First-principles data

At the r²SCAN level, GaSb (F-43m) with Se on 1.56% of the Sb sites (2.7×10²⁰ cm⁻³) (periodic array of neutral dopants, at the undoped r2SCAN+rVV10 lattice, no spin-orbit coupling) (remark: not checked against measurements) shows a change in VBM energy due to doping, with the host atom cores as reference of -0.037 eV, a spectral weight P_Km(k) of the valence band edge state of 98 %, a Se contribution to the valence band maximum of 0.5 %, a doping-induced conduction band edge shift (aligned at the host cores) of -0.240 eV, an unfolded spectral weight of the conduction band minimum of 50 % and a Se character at the bottom of the conduction band of 3.9 %.
At the optB88-vdW//rev-vdW-DF2 level, the elementary step Al(N(CH3)2)3* → Al(N(CH3)2)2* + N(CH3)2* on a PF3-precovered (3.7 nm⁻²) Al/Ni-terminated NiAl(110) slab (1.64 nm² of surface per periodic cell) (remark: the same calculation in rev-vdW-DF2 missed its lab check on clean surfaces' barriers; the layer rearranges into a higher form than its reference, and a lower one may exist) shows an activation barrier relative to the adsorbed reactant of 0.93 eV.
According to r²SCAN, a defect pair of a Fe substitutional on Ga and a Be substitutional on Ga in monoclinic gallium(III) oxide (charge +1, at a 4-fold site of Ga and a 6-fold site of Ga, C1 symmetry, atom: the defect's Be, with 3 O as neighbours) has a highest single-atom vibrational wavenumber with all other atoms frozen of 807 cm-1, a single-atom vibrational frequency along the axis of intermediate stiffness with all other atoms frozen of 742 cm-1 and a single-atom vibrational frequency in the softest direction with all other atoms frozen of 397 cm-1.
According to ωB97X-D3(BJ), the pre-reactive complex for gas-phase ligand exchange between Ti(CH3)Cl3 and SiH3N(CH3)2 to give Ti(N(CH3)2)Cl3 and SiH3CH3 (multiplicity = 1) has a r(Ti–C) of the scissile bond of 2.05 angstrom, a Mayer bond index of the Ti-C bond that the reaction cleaves of 1.18, a r(Si–N) of the scissile bond of 1.80 angstrom, a Mayer bond index of the Si-N bond that the reaction cleaves of 0.84, a distance between the Ti and N atoms that become bonded in the reaction of 2.32 angstrom and a Ti-N Mayer bond order (bond formed by the reaction) of 0.35.
According to DD-PBE0 on HSE06 geometries, a defect pair of a Zn substitutional on Al and an Y substitutional on Al in alpha-aluminum oxide (R-3c) (charge +2, spin 3/2, about C1 symmetry, nucleus: O with 4 Al at 1.88 to 2.04 Å, 2.45 Å from the atom with the most spin) (remark: the ground state is unsure) has a ¹⁷O hyperfine coupling (A_xx + A_yy + A_zz)/3 of -7.81 MHz, an axial component of the ¹⁷O hyperfine tensor, (A∥ − A_iso)/2 of -7.55 MHz, a quadrupolar coupling constant χ of oxygen-17 of -1.14 MHz and a net spin within the atom's Voronoi cell of 0.127 electrons.
According to r²SCAN molecular dynamics, one impact of a neutral 50 eV Ar atom on Br-terminated Si(100)-(2×1) (one Br per dimer atom) (at 55° polar incidence onto a 0 K slab, trajectory passing 1.80 Å from Br 2.1 Å over the top and 1.84 Å from Br 2.1 Å over the top, depths measured from the host's highest atom, positive downward, negative above) (remark: one trajectory, not a mean) has a kinetic energy (KE) of the bombarding particle after 26 fs of 46.81 eV, a kinetic energy (KE) of the bombarding particle after 30.4 fs of 42.75 eV, a kinetic energy (KE) of the bombarding particle after 77.1 fs of 38.77 eV, a kinetic energy (KE) of the bombarding particle after 104.2 fs of 18.69 eV, a kinetic energy (KE) of the bombarding particle after 133.9 fs of 13.17 eV and a kinetic energy (KE) of the bombarding particle after 224.8 fs of 13.81 eV.
According to r²SCAN-D4/SMD//B3LYP-D4, the aqueous cleavage of the Si-O bond of Si(SiH3)3-OH (a cluster model of silicon) by F⁻ (associative attack at 1 molar etchant, with 3 more water molecules included explicitly) (remark: this method missed its lab check; in ωB97M-V/SMD it lies below a neighboring minimum, so is no barrier from that side) has a ΔG‡ of TS2 (Si–O scission with 2 H transfers, 25 °C) measured from the separated reactants of 73.1 kJ/mol.
According to optB88-vdW//rev-vdW-DF2, SiH3CH3* dissociation to SiH2CH3* and H* on the Ni/Si-terminated NiSi(111) surface at a preadsorbed Cl coverage of 6.9 nm⁻² (1.16 nm² of surface per periodic cell) (remark: the same calculation in rev-vdW-DF2 missed its lab check on clean surfaces' barriers; the saddle has no imaginary mode on a rigid slab; the surface itself rearranges) has an activation barrier relative to the adsorbed reactant of 0.63 eV.
At the HSE06 level, Os on Si's site in beta-Si3N4 (P63/m) (charge -1, spin 1/2, about Cs symmetry, nucleus: Si with 4 N at 1.67 to 1.73 Å, 3.15 Å from the atom with the most spin) (remark: the isotropic part lacks core polarization) shows a ²⁹Si principal hyperfine coupling constant (smallest in magnitude) of -9.91 MHz, a middle principal silicon-29 HFC value by magnitude of -10.4 MHz and a silicon-29 hyperfine interaction along the principal axis of strongest coupling of -14.4 MHz.
According to optB86b-vdW, a parallel bilayer of GaSe-type InS on ZrSe2 midway between AbC AbbA and AbC BccB stacking (site letters run upward, cations lowercase and anions uppercase, layers constrained to equal in-plane lattice constants) (remark: not checked against measurements; sensitive to the choice of valence shells) has an energy relative to AbC AbbA stacking of 26.37 meV per unit cell and a van der Waals gap (distance between facing atomic planes) of 3.122 angstrom.
At the r²SCAN molecular dynamics level, one impact of a neutral 25 eV Ar atom on SiO2 α-quartz (0001) with 9.7 geminal Si–OH per nm², following replacement of 9.7 OH per nm² with Cl (along the normal, straight-in line passing 1.93 Å from Cl (z = +0.7 Å) and 0.54 Å from O (z = −1.4 Å), z from the top, slab at 0 K) (remark: the total energy wasn't well conserved; one trajectory, not a mean) shows a kinetic energy of the atoms remaining in or on the target in the last MD frame (551 fs) of 4.15 eV, a net potential energy gained by the end of the 551 fs simulation of 5.96 eV and a heat carried away to the surrounding material via damping during the entire 551 fs simulation of 15.41 eV.
According to RPBE//r²SCAN+rVV10, the reaction SiH3(NSi2H6) → SiH3* + NSi2H6* (dissociative adsorption) on bare TiN(100) (1.16 nm² cell) (remark: not checked against measurements; its electronic state is in doubt) has an energy of reaction from isolated reactants to product, at the best site identified of 0.19 eV.
According to transition-state theory on r²SCAN+rVV10, a single In adatom on Cu(110) (remark: this method missed its lab check on barriers; the prefactor is assumed, and may be tenfold off) has an exchange frequency per pathway with a surface atom at 25 °C of 5.7e+06 s⁻¹, an exchange frequency per pathway with a surface atom at 100 °C of 7e+07 s⁻¹, an exchange frequency per pathway with a surface atom at 250 °C of 1.2e+09 s⁻¹ and an exchange frequency per pathway with a surface atom at 400 °C of 6e+09 s⁻¹.
According to ωB97M-V/SMD//B3LYP-D4, the aqueous cleavage of the Si-Sb bond of SiF3-SbH2 (a cluster model of antimony-doped silicon) by F⁻ (associative attack at 1 molar etchant, with 3 more water molecules included explicitly) (remark: this method missed its lab check) has a Gibbs free energy of the fourth transition state (H transfer) relative to the separated reactants at 25 °C of -4.8 kJ/mol and a ΔG of the product complex vs. separated reactants (25 °C) of -103.2 kJ/mol.
According to r²SCAN, an added Li atom in a-HfO2 (defect charge +1, E_F at mid-gap, mean over cells (lowest-energy site in each)) (remark: not checked against measurements; a learned potential made the glass) has a heat of solution relative to bulk Li of -2.27 eV and a solution energy relative to an isolated Li atom of -3.85 eV.
At the r²SCAN+rVV10 level, the nonpolar orthorhombic Pbcn polymorph of HfO2 at an Ti cation fraction of 6.25% (polar-phase (001) in-plane lattice, ε_∥ = +2%, this phase in its lowest-energy epitaxial orientation, single quasirandom Hf30Ti2O64 supercell) (remark: not checked against measurements) shows a film energy relative to the polar orthorhombic phase (Pca2_1) film of 112.6 meV per formula unit.